Calculated properties

crystal; space group; case; method; result
Cr3Co; Pm-3n; -; r2SCAN; "shear modulus 107 GPa; Young's modulus 252 GPa; Poisson ratio 0.18; density 7.61 g/cm³; hydrostatic bulk modulus 131 GPa; universal anisotropy index 0.21"
Ba2La2O5; Pnma; -; r2SCAN; "shear modulus 26.1 GPa; Young's modulus 69.2 GPa; Poisson ratio 0.33; density 5.63 g/cm³; hydrostatic bulk modulus 66.2 GPa; universal anisotropy index 0.15"
Mg2IrZn2; C2/c; -; r2SCAN; "mean Bader charge (Mg) 1.55 e; mean Bader charge (Ir) -2.42 e; mean Bader charge (Zn) -0.34 e"
In3AsSe3; Pmn21; -; r2SCAN+rVV10; "electrons per atom (filled shells, In 5s) 1.0; band centre from the valence band top (filled shells, In 5s) -6.20 eV; electrons per atom (filled shells, In 5p) 1.6; electrons per atom (filled shells, As 4s) 1.5; band centre from the valence band top (filled shells, As 4s) -10.90 eV; electrons per atom (filled shells, As 4p) 3.8"
Sr2YCoO6; I4/mmm; -; r2SCAN+U; formation energy -2.50 eV per atom
Ba4OSe3; Pmm2; -; r2SCAN+rVV10; density 5.06 g/cm³
Gd3Ni8Sn4; P63mc; -; r2SCAN; site moments (Gd) 7.14 μB
Li3In2(PO4)3; R-3; -; r2SCAN; "nearest neighbours (P–O) 1.50 Å; nearest neighbours (Li–O) 1.92 Å; nearest neighbours (In–O) 2.10 Å"
ScNi5; P6/mmm; -; r2SCAN; "elastic constant (C11) 287 GPa; elastic constant (C12) 125 GPa; elastic constant (C13) 104 GPa; elastic constant (C33) 358 GPa; elastic constant (C44) 76.6 GPa"
PbCu(HF2)F4; P-1; -; r2SCAN; "nearest neighbours (H–F) 1.15 Å; nearest neighbours (Cu–F) 1.76 Å; nearest neighbours (Pb–F) 2.48 Å"
Ti4FeCu; P4/mmm; 57Fe Mössbauer effect; r2SCAN; "isomer shift against α-iron (Fe) -0.30 mm/s; quadrupole splitting (Fe) 0.15 mm/s; field gradient Vzz (Fe) 0.90 ×10²¹ V/m²; field gradient's asymmetry (Fe) 0.00"
YPt2Al9; I41/amd; -; r2SCAN; states at the Fermi level 0.37 per eV per atom
Ca2NF; Fd-3m; -; r2SCAN; bulk modulus 76 GPa
La2Pt4GeSb3; P-4m2; -; r2SCAN; "nearest neighbours (Pt–Ge) 2.61 Å; nearest neighbours (Pt–Sb) 2.61 Å; nearest neighbours (La–Pt) 3.46 Å"
La6Ru2Zn; C2/m; -; r2SCAN; "permittivity at 633 nm (ε1) -1.6; permittivity at 633 nm (ε2) 24"
Sr2Cr2OSe2F2; I4/mmm; -; r2SCAN; net magnetic moment 0.00 μB per atom